Calculated properties

According to SCAN+rVV10, LaYAgCu (P4mm) has an enthalpy of formation of -0.3 eV atom⁻¹.
At the SevenNet-l3i5 (machine-learned potential) level, PdCaAs (P-6m2) shows an enthalpy of formation of -1.0 eV atom⁻¹.
At the MS2 level, HfSrP₂ (R-3m) shows an enthalpy of formation of -1.2 eV atom⁻¹.
At the DFT (LDA) level, BaAlGa2Si (I4mm) shows an enthalpy of formation of -0.4 eV atom⁻¹.
According to DFT (r2SCAN), GePb5C2 (Pmm2) has an enthalpy of formation of 0.9 eV atom⁻¹.
According to hybrid DFT (HSE06), RhK₂O₂F (P-3m1) has an enthalpy of formation of -1.7 eV atom⁻¹.
According to SG4, ordered Sn₀.₄₃₇₅Si₀.₅₆₂₅ (R3m) (remark: doubtful: it includes the strain energy of another functional's geometry) has an enthalpy of formation of 0.2 eV atom⁻¹.
According to DFT (r2SCAN), Cu2ZnIn2S5 (Cm) has an enthalpy of formation of -0.7 eV atom⁻¹.
According to DFT (r2SCAN), zircon-type LuVO4 (I41/amd) has an enthalpy of formation of -3.3 eV atom⁻¹.
According to DFT-PBEsol, Mg2Cd2HgS5 (Imm2) has an enthalpy of formation of -0.9 eV atom⁻¹.
At the hybrid DFT (HSE06) level, InCo₂Mg (Fm-3m) shows an enthalpy of formation of 0.3 eV atom⁻¹.
According to DFT (r2SCAN), ZrAl₂ZnN₄ (Pm) has an enthalpy of formation of -1.3 eV atom⁻¹.
According to DFT (r2SCAN), ordered Ba₁.₂₅Sr₀.₇₅Au (Cm) has an enthalpy of formation of -0.6 eV atom⁻¹.
At the HSE06+D3(BJ) level, Sn2S3Te (Pm) shows an enthalpy of formation of -0.5 eV atom⁻¹.
According to DFT-PBEsol, RbPSe₃ (Immm) has an enthalpy of formation of -0.5 eV atom⁻¹.
At the WC level, Zn₃CdS₃Te (Cm) shows an enthalpy of formation of -0.6 eV atom⁻¹.
According to MS0, ordered Hf₀.₂₅Ti₀.₇₅Se₂ (P1) has an enthalpy of formation of -1.1 eV atom⁻¹.
At the LAK level, GaIn₃SbPAs₂ (Cm) (remark: doubtful: it includes the strain energy of another functional's geometry) shows an enthalpy of formation of -0.4 eV atom⁻¹.
According to hybrid DFT (HSE06), WV₄Zr (F-43m) has an enthalpy of formation of 0.0 eV atom⁻¹.
According to PET-OMat-S (machine-learned potential), Cd₂Hg₂Se₃Te (P-4m2) has an enthalpy of formation of -0.4 eV atom⁻¹.
According to DFT (LDA), Zn₅MgSr (I-4m2) (remark: doubtful: it includes the strain energy of another functional's geometry) has an enthalpy of formation of -0.2 eV atom⁻¹.
According to SevenNet-l3i5 (machine-learned potential), CuNiTe (F-43m) has an enthalpy of formation of -0.1 eV atom⁻¹.
According to MACE-MPA-0 (machine-learned potential), Mn₆SSe₂Te₃ (Pm) (remark: not the ground state) has an enthalpy of formation of -0.3 eV atom⁻¹.
According to optB86b-vdW, Pt₃MoMg₂ (P4/mmm) (remark: doubtful: it includes the strain energy of another functional's geometry) has an enthalpy of formation of -0.6 eV atom⁻¹.
At the DFT-PBEsol level, CuYSeTe (R-3m) shows an enthalpy of formation of -1.0 eV atom⁻¹.
According to SCAN+rVV10, ZrIn2Ga (I4/mmm) has an enthalpy of formation of -0.5 eV atom⁻¹.
At the hybrid DFT (HSE06) level, ZnAuHfMg (F-43m) shows an enthalpy of formation of -0.4 eV atom⁻¹.
According to hybrid DFT (HSE06), In₃ScO₆ (R3) (remark: doubtful: it includes the strain energy of another functional's geometry) has an enthalpy of formation of -2.1 eV atom⁻¹.
According to PET-MAD-S 1.6 (machine-learned potential), Ga₅B₃As₈ (R3m) has an enthalpy of formation of -0.1 eV atom⁻¹.
According to DFT (LDA), MgYAlGe2 (P3m1) has an enthalpy of formation of -0.5 eV atom⁻¹.
At the hybrid DFT (HSE06) level, Cu₄NiRh₂ (I4/mmm) (remark: doubtful: the cell isn't fully relaxed) shows an enthalpy of formation of 0.2 eV atom⁻¹.
According to r2SCAN+rVV10, CrTaNb (Imma) has an enthalpy of formation of 0.1 eV atom⁻¹.